* CCO_ads on iridium (111): rev-vdW-DF2 shortest C–Ir bond length between adsorbate and surface 2.06 Å, r(C–C) within the adsorbate 1.34 Å, length of the C–O bond in the adsorbed state 1.16 Å